DFT results

Formula, Space group, Case, Method, Remark, Specific surface energy [J/m²]
Y₅AsSb₄, "I4/mmm, #139", "(100) slab, 8.6 Å thick layer", SevenNet-0 (machine-learned potential), -, 0.9
Co2Ni3Cu2, I4mm, "(100) surface, 4.9 Å film", EAM (force field), -, 1.9
NaRb₂As, "P6₃/mmc, #194", "(101̄0) slab, 9.3 Å thick layer", DFT (LDA), doubtful: it includes the strain energy of another functional's geometry, 0.4
NiScP, "Pnma, #62", "(010) slab, 3.7 Å thick layer", AM05, doubtful: it includes the strain energy of another functional's geometry, 2.2
HgK₂Te₂, "C2/m, #12", "(010) slab, 10.6 Å thick layer", PET-OMat-S (machine-learned potential), -, 0.1
Nb₄InC₂Bi, "P6̄m2, #187", "(112̄0) slab, 6.5 Å thick layer", DFT-PBEsol, -, 2.1
Ca2Ni2Ge, C2/c, "(010) surface, 11.0 Å film", DFT-PBEsol, -, 1.1
V4CuTe8, F-43m, "(001) surface, 10.7 Å film", DFT (r2SCAN), -, 0.4
AuSrAs, "P6̄m2, #187", "(112̄0) slab, 8.9 Å thick layer", r2SCAN+SOC, doubtful: it includes the strain energy of another functional's geometry, 0.8
CuAl4, R-3m, "(0001) surface, 11.1 Å film", DFT (r2SCAN), -, 0.8
In₃La₅, "I4/mcm, #140", "(101) slab, 8.3 Å thick layer", PET-MAD-S 1.6 (machine-learned potential), -, 0.8
In₄Ag, "I4/m, #87", "(110) slab, 19.5 Å thick layer", optB88-vdW, doubtful: it includes the strain energy of another functional's geometry, 0.4
Sn₂FeLiO₆, "C2/c, #15", "(001) slab, 11.0 Å thick layer", r2SCAN+rVV10, not the ground state; doubtful: it includes the strain energy of another functional's geometry, 1.4
Al₆Cu₃Mn, "P3m1, #156", "(112̄0) slab, 8.2 Å thick layer", MACE-MPA-0 (machine-learned potential), -, 1.2
Zn₅Cu₄, "I4/mmm, #139", "(110) slab, 11.2 Å thick layer", AM05, -, 1.8
Mg₂SrP₂O₈, "P3̄, #147", "(101̄1) slab, 7.8 Å thick layer", HSE12s, doubtful: it includes the strain energy of another functional's geometry, 0.5